| compound | case | method | remark | initial-state Ga 1s binding-energy shift (relative to its element's mean in the defect-free film) [eV] | initial-state Ga 1s binding-energy shift (relative to the same atom without the defect) [eV] |
|---|---|---|---|---|---|
| amorphous gallium zinc oxide with an atomic Ga:Zn ratio of 5:1 | Ga atom (bonded to 4 O; 2.39 Å from the defect) at interstitial H (charge +1; as a hydroxyl; nearest metals Ga at 2.4 Å, Zn at 2.6 Å, Ga at 2.6 Å, Zn at 3.1 Å and Ga at 3.1 Å) | r2SCAN meta-GGA | not checked against measurements; a learned potential made the glass; includes a lasting rearrangement of the glass; without the cell's charged background, about 0.2 eV higher per unit of positive charge; with the core hole its sign may differ | 0.44 | 0.21 |
| amorphous In-Ga-Zn oxide (In:Ga:Zn = 3:1:1) | Ga atom (bonded to 4 O; 3.91 Å from the defect) at interstitial H (charge -1; as H on metal; nearest metals In at 1.7 Å, Ga at 2.4 Å, Ga at 2.9 Å, In at 2.9 Å and In at 3.2 Å) | r2SCAN meta-GGA | not checked against measurements; a learned potential made the glass; usually not the lowest form at this charge; without the cell's charged background, about 0.2 eV higher per unit of positive charge; with the core hole its sign may differ | -0.19 | 0.07 |